Calculations on a neutral missing Ge atom (VGe) in BaZn₂GeSi (I4mm) (supercell of 25 atoms) with DFT (PBEsol) yield a density of states within about 0.4 eV of the Fermi level of 0.267 states/eV per atom. With SCAN+rVV10, we obtain for Au substituting for Al in MnAl12 (Im-3) (4.17% Au) a density of states within about 0.4 eV of the Fermi level of 0.318 states/eV per atom. With HSE03, we obtain for Ge substituting for Ni in HfNi2Si2 (I4/mmm) (1 in 10) a density of states within about 0.4 eV of the Fermi level of 0.283 states/eV per atom. With r2SCAN meta-GGA, we obtain for rock-salt HgTe (Fm3̄m) a density of states within about 0.4 eV of the Fermi level of 0.526 states/eV per atom. With HSE06 hybrid DFT, we obtain for a neutral missing Cu atom (VCu) (next to 5 Cu and 7 Pt) in Pt₂Cu (P3m1) (supercell of 36 atoms) a density of states within about 0.4 eV of the Fermi level of 0.515 states/eV per atom. Calculations on As substituting for Ge (site 3 of 5) in Ge5Si2C (Pm) (1 in 20) with GFN1-xTB (tight binding) (remark: doubtful: a missing or small moment may come from starting with too little spin, or none) yield a density of states within about 0.4 eV of the Fermi level of 0.240 states/eV per atom. Calculations on RuPtNi₂Al₄ (P4/mmm) with BEEF-vdW yield a density of states within about 0.4 eV of the Fermi level of 0.389 states/eV per atom. Calculations on Cu₂NiZnTe₄ (I4̄2m) with r2SCAN meta-GGA yield a density of states within about 0.4 eV of the Fermi level of 0.683 states/eV per atom. Calculations on a Bi-for-Ca substitution (Bi_Ca) in orthorhombic perovskite CaVO₃ (1 of 8 replaced) with HSE06 hybrid DFT yield a density of states within about 0.4 eV of the Fermi level of 0.046 states/eV per atom, a spin polarisation near the Fermi level of 99.68 % and a largest spin moment on one atom of 0.999 μB. With HSE06 hybrid DFT, we obtain for a Zr-for-Hf substitution (ZrHf) in HfPtAl (P6̄2c) (1 of 12 replaced) a density of states within about 0.4 eV of the Fermi level of 0.287 states/eV per atom. Calculations on a Ta-for-Nb substitution (TaNb) (site 1 of 3) in Zr₃Nb₃C₂N₄ (P4mm) (1 of 12 replaced) with HSE06 hybrid DFT yield a density of states within about 0.4 eV of the Fermi level of 0.289 states/eV per atom. Calculations on Ta substituting for Y in Y2RuAgC (P4/mmm) (1 in 12) with BLYP yield a density of states within about 0.4 eV of the Fermi level of 0.461 states/eV per atom.